Calculated properties

1. tetragonal Hg3ZnSe4(001) slab (No. 121): DFT-r2SCAN surface energy σ 0.18 J/m²